a mean-field microkinetic model on r2SCAN+rVV10//rev-vdW-DF2 (worse than guessing on published processes) predicts that Rh growth on Rh(111) by thermal ALD, half-cycle A: RhCl₃, half-cycle B: B₂H₆ (doses: 10 Pa for 2 s then 100 Pa for 10 s, with 5 s purges) (remark: this model missed its lab check; saturation is unsure, as dense layers rebuild the surface; the slab's lower magnetic state isn't used; self-limited growth, with solid Rh5B4 favoured) has a net Rh growth per cycle (200 °C) of 4.2 atoms/nm².

a mean-field microkinetic model on optB88-vdW//rev-vdW-DF2 (worse than guessing on published processes) predicts that thermal ALD of RhSi on Si-terminated MnP-type RhSi(011) (axes b < a < c) from Rh(Me-amd)(CO)2, then Si3H8 (doses: 10 Pa for 2 s then 100 Pa for 10 s, with 5 s purges, Me-amd: N,N'-dimethylacetamidinate) (remark: this model missed its lab check; growth from the precursor alone may be false; the precursor already loosens a ligand as it lands; the model has no sink for the precursor's carbon, so any that stays limits growth; no growth of RhSi, with solid Si3N4 favoured; that may be false, as this functional puts deposition too far uphill; not yet steady) has a net Rh growth per cycle (100 °C) of 0.017 atoms/nm² and a net Si growth per cycle (100 °C) of 0.019 atoms/nm².